DFT results

Task: estimate the DFT-r2SCAN result for Bi at the Σ7 (321)[-111] symmetric tilt grain boundary in fcc Al (substituting for Al 0.8 Å from the boundary plane, one solute atom per 1.19 nm²) (remark: this method missed its lab check).
Answer: E_seg relative to a substitutional site in bulk Al (negative if bound) -1.14 eV